Calculated properties

| Compound | Symmetry | Case | Functional | Remark | Energy cost of the most favourable interchange of two atoms of different species [eV] |
|---|---|---|---|---|---|
| Pr3Ta3N8 | P21/c | elements: metals | r2SCAN | - | 2.07 |
| Mg₄N₄Zr | P-1, #2 | - | r2SCAN | - | 0.68 |
| ScSnY | I4/mmm, #139 | elements: metals | PBEsol | - | 0.64 |
| CaGa2Te4 | Cccm | elements: metals | r2SCAN+rVV10 | another defect is cheaper | 2.94 |
| Au₂Li₇ | P-3m1, #164 | elements: metals | r2SCAN | - | 0.47 |
| CeSi2 | I41/amd | elements: metals | r2SCAN | another defect is cheaper | 5.22 |
| HfRb₂Te₃ | C2/m, #12 | - | r2SCAN+rVV10 | - | 1.17 |
| BaPtSb | P-6m2, #187 | elements: metals | r2SCAN+rVV10 | - | 1.37 |
| Au₃La₃Sb₄ | I-43d, #220 | elements: metals | r2SCAN+rVV10 | another defect is cheaper | 3.84 |
| CuHfKSe₂Te | C2/m, #12 | elements: metals | r2SCAN | another defect is cheaper | 1.75 |
| CSiTi₂ MAX phase | - | elements: metals | r2SCAN | - | 3.56 |
| CuKSe₃Zr | Cmcm, #63 | elements: metals | r2SCAN | - | 2.03 |